Na2Zr(OH)6 (P-3) by r²SCAN + SOC => spin splitting of the valence band 0.00 meV, spin-splitting coefficient αVB 0.00 eV Å, conduction-electron spin splitting 0.00 meV, coefficient α of the linear-in-k spin splitting in the conduction band 0.00 eV Å
C13H11Cl2NO2S (P-1) by r²SCAN + SOC => spin splitting of the valence band 0.00 meV, spin-splitting coefficient αVB 0.00 eV Å, conduction-electron spin splitting 0.00 meV, coefficient α of the linear-in-k spin splitting in the conduction band 0.00 eV Å
CaSc2Te4 (Cmcm) by r²SCAN + SOC => spin splitting of the valence band 0.00 meV, spin-splitting coefficient αVB 0.00 eV Å, conduction-electron spin splitting 0.00 meV, coefficient α of the linear-in-k spin splitting in the conduction band 0.00 eV Å
C2H8I3NSn (Pna21) by r²SCAN + SOC => spin splitting of the valence band 0.00 meV, conduction-electron spin splitting 10 meV
CsInSnCl6 (P312) by r²SCAN + SOC => spin splitting of the valence band 12 meV, conduction-electron spin splitting 0.00 meV
C11H11CdNO5 (P-1) by r²SCAN + SOC => spin splitting of the valence band 0.00 meV, spin-splitting coefficient αVB 0.00 eV Å, conduction-electron spin splitting 0.00 meV, coefficient α of the linear-in-k spin splitting in the conduction band 0.00 eV Å
CsKCN2 (Cm) by r²SCAN + SOC => spin splitting of the valence band 0.00 meV, conduction-electron spin splitting 0.00 meV
Bi3O2F5 (Pnma) by r²SCAN + SOC => spin splitting of the valence band 0.00 meV, spin-splitting coefficient αVB 0.00 eV Å, conduction-electron spin splitting 0.00 meV, coefficient α of the linear-in-k spin splitting in the conduction band 0.00 eV Å
NaLaOsO6 (P312) by r²SCAN + SOC => spin splitting of the valence band 14 meV, conduction-electron spin splitting 0.00 meV, coefficient α of the linear-in-k spin splitting in the conduction band 0.08 eV Å
CaAl2SiN4 (Pmn21) by r²SCAN + SOC => spin splitting of the valence band 0.00 meV, conduction-electron spin splitting 0.00 meV
Fr3PdH5 (P4/mbm) by r²SCAN + SOC => spin splitting of the valence band 0.00 meV, spin-splitting coefficient αVB 0.00 eV Å, conduction-electron spin splitting 0.00 meV, coefficient α of the linear-in-k spin splitting in the conduction band 0.00 eV Å
Tc(CO)3(OH)·H2O (I-4) by r²SCAN + SOC => spin splitting of the valence band 31 meV, spin-splitting coefficient αVB 0.12 eV Å, conduction-electron spin splitting 0.00 meV
C21H19P (P1) by r²SCAN + SOC => spin splitting of the valence band 0.00 meV, conduction-electron spin splitting 0.00 meV
BaSrAgBi (F-43m) by r²SCAN + SOC => spin splitting of the valence band 41 meV, spin-splitting coefficient αVB 1.4 eV Å, conduction-electron spin splitting 0.00 meV
CuCNH2S2 (P212121) by r²SCAN + SOC => spin splitting of the valence band 6 meV, spin-splitting coefficient αVB 0.08 eV Å, conduction-electron spin splitting 2 meV
Al2O3 (R3m) by r²SCAN + SOC => spin splitting of the valence band 0.00 meV, conduction-electron spin splitting 0.00 meV
C15H12AgF3N4O3S (P-1) by r²SCAN + SOC => spin splitting of the valence band 0.00 meV, spin-splitting coefficient αVB 0.00 eV Å, conduction-electron spin splitting 0.00 meV, coefficient α of the linear-in-k spin splitting in the conduction band 0.00 eV Å
TlNi2S3 (R-3m) by r²SCAN + SOC => spin splitting of the valence band 0.00 meV, spin-splitting coefficient αVB 0.00 eV Å, conduction-electron spin splitting 0.00 meV, coefficient α of the linear-in-k spin splitting in the conduction band 0.00 eV Å
C6H8O3 (P21/c) by r²SCAN + SOC => spin splitting of the valence band 0.00 meV, spin-splitting coefficient αVB 0.00 eV Å, conduction-electron spin splitting 0.00 meV, coefficient α of the linear-in-k spin splitting in the conduction band 0.00 eV Å
Rb3ZnH5 (I4/mcm) by r²SCAN + SOC => spin splitting of the valence band 0.00 meV, spin-splitting coefficient αVB 0.00 eV Å, conduction-electron spin splitting 0.00 meV, coefficient α of the linear-in-k spin splitting in the conduction band 0.00 eV Å
RbIn2TaBr8 (P2/m) by r²SCAN + SOC => spin splitting of the valence band 0.00 meV, spin-splitting coefficient αVB 0.00 eV Å, conduction-electron spin splitting 0.00 meV, coefficient α of the linear-in-k spin splitting in the conduction band 0.00 eV Å
C15H13NO4 (P-1) by r²SCAN + SOC => spin splitting of the valence band 0.00 meV, spin-splitting coefficient αVB 0.00 eV Å, conduction-electron spin splitting 0.00 meV, coefficient α of the linear-in-k spin splitting in the conduction band 0.00 eV Å
SrPd3Hf4O12 (Im-3) by r²SCAN + SOC => spin splitting of the valence band 0.00 meV, spin-splitting coefficient αVB 0.00 eV Å, conduction-band split-off energy 0.019 eV, conduction-electron spin splitting 0.00 meV, coefficient α of the linear-in-k spin splitting in the conduction band 0.00 eV Å
Y3Al5O12 garnet by r²SCAN + SOC => spin splitting of the valence band 0.00 meV, spin-splitting coefficient αVB 0.00 eV Å, conduction-electron spin splitting 0.00 meV, coefficient α of the linear-in-k spin splitting in the conduction band 0.00 eV Å
K2Tl3GaBr6 (C2/m) by r²SCAN + SOC => spin splitting of the valence band 0.00 meV, spin-splitting coefficient αVB 0.00 eV Å, conduction-electron spin splitting 0.00 meV, coefficient α of the linear-in-k spin splitting in the conduction band 0.00 eV Å
CsLiBaP2O7 (P21/c) by r²SCAN + SOC => spin splitting of the valence band 0.00 meV, spin-splitting coefficient αVB 0.00 eV Å, conduction-electron spin splitting 0.00 meV, coefficient α of the linear-in-k spin splitting in the conduction band 0.00 eV Å
Cs2Ga2O(BO3)2 (P21/c) by r²SCAN + SOC => spin splitting of the valence band 0.00 meV, spin-splitting coefficient αVB 0.00 eV Å, conduction-electron spin splitting 0.00 meV, coefficient α of the linear-in-k spin splitting in the conduction band 0.00 eV Å
CaHfGeO5 (C2/c) by r²SCAN + SOC => spin splitting of the valence band 0.00 meV, spin-splitting coefficient αVB 0.00 eV Å, conduction-electron spin splitting 0.00 meV, coefficient α of the linear-in-k spin splitting in the conduction band 0.00 eV Å
VOF3 (P21/c) by r²SCAN + SOC => spin splitting of the valence band 0.00 meV, spin-splitting coefficient αVB 0.00 eV Å, conduction-electron spin splitting 0.00 meV, coefficient α of the linear-in-k spin splitting in the conduction band 0.00 eV Å
C3H5N2O4PZn (P21/c) by r²SCAN + SOC => spin splitting of the valence band 0.00 meV, spin-splitting coefficient αVB 0.00 eV Å, conduction-electron spin splitting 0.00 meV, coefficient α of the linear-in-k spin splitting in the conduction band 0.00 eV Å
AgSbF6 (R-3) by r²SCAN + SOC => spin splitting of the valence band 0.00 meV, spin-splitting coefficient αVB 0.00 eV Å, conduction-electron spin splitting 0.00 meV, coefficient α of the linear-in-k spin splitting in the conduction band 0.00 eV Å
Cs3Ga3V4O16 (P-1) by r²SCAN + SOC => spin splitting of the valence band 0.00 meV, spin-splitting coefficient αVB 0.00 eV Å, conduction-electron spin splitting 0.00 meV, coefficient α of the linear-in-k spin splitting in the conduction band 0.00 eV Å